Simulation summary

According to Boltzmann equation in the hybrid HSE06, Y2MnFeO6 (P21/c) has an off-diagonal fraction κ_OD/κ_L at 300 K from phonon Boltzmann transport at the HSE06 level of 17.55 % and a mode-averaged phonon linewidth normalized by frequency at 300 K with the HSE06 hybrid functional of 3.3 %.
According to r2SCAN, C15b Ni5Zr has a magnetic moment per atom of 0.26 μB/atom.
At the r2SCAN level, RbReO4 (I41/a) shows a V/N of 18.8 Å³ per atom.
According to r2SCAN, the (001) surface of RuScZn2 (I4/mmm, #139) has a surface energy γ of 1.76 J/m².